First-principles data

Task: estimate the DFT (r2SCAN) result for an In atom (neighbours O at 2.10, 2.14, 2.15 and 2.24 Å; nearest metal Zn at 3.09 Å; 2.32 Å from the defect) with the most spin in its sphere at an O vacancy (charge +1; the missing O was bonded to 1 In, 1 Ga and 1 Zn; nearest metals In at 2.3 Å, Zn at 2.6 Å, Zn at 2.8 Å, Ga at 2.9 Å and In at 3.1 Å) in a-InGaZnO4 at a low density of 5.24 g/cm³ (remark: not checked against measurements; a learned potential made the glass; it may ionize in a larger cell; this method's Ga and In couplings were 30 to 70% too small in two measured radicals; the isotropic part lacks core polarization; this form is never the stable one in HSE06).
Answer: isotropic ¹¹⁵In hyperfine coupling 5277 MHz, principal ¹¹⁵In hyperfine value (smallest in size) 5211 MHz, principal ¹¹⁵In hyperfine value (middle in size) 5216 MHz and principal ¹¹⁵In hyperfine value (largest in size) 5404 MHz